{"formula": "Ge2Pd4Y", "sg": "P42/mnm, #136", "xc": "r2SCAN", "ΔEf [eV/atom]": -0.74}